DFT results

Crystal, Symmetry, System, Theory, Remark, Result
ZrPtAl, P-62c, relaxed using the r2SCAN functional, r2SCAN meta-GGA, -, "ballistic-limit conductance per cross-sectional area, current crossing the (0001) plane 0.480 ×10¹⁵ S/m²; ballistic-limit conductance per cross-sectional area, current crossing the (10-10) plane 0.208 ×10¹⁵ S/m²; ballistic-limit conductance per cross-sectional area, current crossing the (11-20) plane 0.213 ×10¹⁵ S/m²; ballistic-limit conductance per cross-sectional area, current crossing the (10-11) plane 0.349 ×10¹⁵ S/m²"
Th3P4-type La3Se4, -, relaxed using the r2SCAN functional, r²SCAN + spin-orbit coupling, "without dispersion, so weakly bound layers or chains may lie too far apart", "ballistic-limit conductance per cross-sectional area, current crossing the (001) plane 0.275 ×10¹⁵ S/m²; ballistic-limit conductance per cross-sectional area, current crossing the (110) plane 0.282 ×10¹⁵ S/m²; ballistic-limit conductance per cross-sectional area, current crossing the (111) plane 0.296 ×10¹⁵ S/m²"